Simulation summary

When a Zn atom (bonded to 4 O; 3.74 Å from the defect) at interstitial H (charge -1; as H on metal; nearest metals Ga at 1.5 Å, Ga at 2.8 Å, Zn at 3.0 Å, Ga at 3.1 Å and Zn at 3.7 Å) in a-InGaZnO4 at a low density of 5.24 g/cm³ is calculated with HSE06 on r2SCAN geometries (remark: such values missed their lab check; a learned potential made the glass; usually not the lowest form at this charge), the quadrupole coupling C_Q of ⁶⁷Zn is -33.1 MHz.
We ran HSE06-D3(BJ)//r2SCAN+rVV10 on the reaction O-GaMe2* + NH3 → O-GaMe(NH2)* + CH4 (co-reactant's ligand exchange; following O-H* + GaMe3 → O-GaMe2* + CH4; the grafted Ga is bonded to one O and one OH of the surface) on α-cristobalite SiO2(101) with 4.9 single silanols per nm² (1.63 nm² cell) (remark: not checked against measurements) and found that its adsorption energy before reaction (negative if bound) is -1.06 eV, its reaction energy (from the separated reactants to the separated products) is -0.36 eV, its reaction energy (from the separated reactants to the separated products, at the best site found) is -0.76 eV, its reaction energy (from the separated reactants to the adsorbed products, before desorption) is -0.52 eV and its desorption energy of the gaseous product is 0.16 eV.
We ran ωB97M-V/SMD//B3LYP-D4 on neutral aqueous hydrolysis of Si(OSiH3)2F–OSiH3 (a cluster mimicking SiO2) at the Si–O bond (model with 3 extra explicit waters, reacting associatively in pure water) (remark: this method missed its lab check; the change with temperature is unreliable) and found that its Gibbs energy barrier at 80 °C (largest rise from the reactants or any minimum reached first) is 75.1 kJ/mol, its log10 of the Eyring rate per bond in s⁻¹ (80 °C, in pure water) is 1.8, its Gibbs energy barrier at 160 °C (largest rise from the reactants or any minimum reached first) is 91.3 kJ/mol and its log10 of the Eyring rate per bond in s⁻¹ (160 °C, in pure water) is 2.0.
We ran DFT-r2SCAN on Cd on Si's site in beta-Si3N4 [P63/m] (net spin 1 μB at charge +1 and 2 μB at charge 0) (remark: the spin is unsure; a lower electronic state was found; one charge would lose its carrier to a band; such energies were too low in their lab check) and found that its vertical emission energy if radiative (electron capture at charge +1) is 1.87 eV and its vertical photoionization energy (hole release from charge +1) is 3.12 eV.